Calculations on Mo4S7Te in #156 with HSE yield a calculated smallest direct gap of 0.963 eV.
With LDA, we obtain for Mn3CrMo2 in #166 (remark: doubtful: it includes the strain energy of another functional's geometry) a formation energy of -0.1 eV per atom.